{"formula": "Si", "sg": "Fd-3m, #227", "case": "sodium interstitial at the 90° Shockley partial, Burgers vector 1/6⟨112⟩, line along ⟨110⟩, glide plane (111), core structure: glide set, with the double-period reconstruction, one defect per 15.4 Å of line", "xc": "dielectric-dependent r2SCAN hybrid on r2SCAN geometries", "remark": "the same calculation in r2SCAN missed its lab check", "binding energy to the dislocation (positive if they attract, charge +1) [eV]": 1.33}
{"formula": "SiC", "sg": "P63mc", "case": "Cr on Si's site at the Si core of the basal 90° Shockley partial, 4H polytype, Burgers vector 1/3⟨1-100⟩, line along ⟨11-20⟩, glide plane (0001), core structure: glide set, with the double-period reconstruction, one defect per 12.3 Å of line", "xc": "HSE06 on r2SCAN geometries", "remark": "the same calculation in r2SCAN missed its lab check in Si", "binding energy to the dislocation (positive if they attract, charge 0) [eV]": 0.62, "binding energy to the dislocation (positive if they attract, charge +1) [eV]": 2.08, "binding energy to the dislocation (positive if they attract, charge -1) [eV]": 1.33}
{"formula": "InP", "sg": "F-43m", "case": "Ga on In's site at the P core of the 30° Shockley partial, Burgers vector 1/6⟨112⟩, line along ⟨110⟩, glide plane (111), core structure: glide set, with its core atoms paired along the line, one defect per 16.7 Å of line", "xc": "HSE06 on r2SCAN geometries", "remark": "the same calculation in r2SCAN missed its lab check in Si", "binding energy to the dislocation (positive if they attract, Fermi level 0.55 eV above the valence band) [eV]": 0.14, "binding energy to the dislocation (positive if they attract, Fermi level 1.29 eV above the valence band) [eV]": 0.14}
{"formula": "Ge", "sg": "Fd-3m, #227", "case": "carbon impurity on a germanium site at a pure-edge Lomer dislocation, Burgers vector 1/2⟨110⟩, line along ⟨110⟩, glide plane (001), core structure: 5/7 ring, one defect per 16.1 Å of line", "xc": "HSE06 on r2SCAN geometries", "remark": "the same calculation in r2SCAN missed its lab check in Si; an electronic state is unsure; the crystal between the cell's cores is strongly sheared", "binding energy to the dislocation (positive if they attract, Fermi level 0.05 eV above the valence band) [eV]": 1.65, "binding energy to the dislocation (positive if they attract, Fermi level 0.14 eV above the valence band) [eV]": 1.65}
{"formula": "GaP", "sg": "F-43m, #216", "case": "Cu_i at the Ga core of the Lomer edge dislocation, Burgers vector 1/2⟨110⟩, line along ⟨110⟩, glide plane (001), core structure: 5/7 ring, one defect per 15.4 Å of line", "xc": "HSE06 on r2SCAN geometries", "remark": "the same calculation in r2SCAN missed its lab check in Si; may be much too strong, as the cell's other dislocations add to the shear; includes the potential of a charged line, which depends on the cell; the crystal between the cell's cores is strongly sheared", "binding energy to the dislocation (positive if they attract, charge +1) [eV]": 1.00}
{"formula": "GaAs", "sg": "F-43m, #216", "case": "Bi on the As sublattice at the Ga-terminated core of the Frank partial dislocation of vacancy character, b = 1/3⟨111⟩, ξ = ⟨110⟩, SF plane (111), best core geometry from the search, supercell length 16.0 Å per defect along the line", "xc": "DFT (r2SCAN)", "remark": "this method missed its lab check in Si", "binding energy to the dislocation (positive if they attract, Fermi level 0.09 eV above the valence band) [eV]": 0.74, "binding energy to the dislocation (positive if they attract, Fermi level 0.85 eV above the valence band) [eV]": 0.74}
{"formula": "GaN", "sg": "P6_3mc, #186", "case": "F substituting for N at an a-type threading edge dislocation (TED), Burgers vector 1/3⟨11-20⟩, line along [0001], glide plane (1-100), core structure: 8 ring, one defect per 10.4 Å of line", "xc": "DFT (r2SCAN)", "remark": "this method missed its lab check in Si; the clean core has a lower form, which was corrected for; the core shifts or is rebuilt, so it depends on the defects' spacing", "binding energy to the dislocation (positive if they attract, Fermi level at mid-gap, charge 0 at the core and +2 in the bulk) [eV]": 2.66, "binding energy to the dislocation (positive if they attract, charge +2) [eV]": 1.96, "binding energy to the dislocation (positive if they attract, charge +1) [eV]": 3.52, "binding energy to the dislocation (positive if they attract, charge 0) [eV]": 4.49}